First-principles data

When perovskite LaNiO₃ (space group R3̄c) is calculated with r²SCAN, the volumetric heat capacity at 298 K in the harmonic approximation (r2SCAN) is 3.03 MJ/(m³·K).
We ran r²SCAN on Zn2PN3 (space group Cmc21) and found that its volumetric heat capacity at 298 K in the harmonic approximation (r2SCAN) is 2.63 MJ/(m³·K).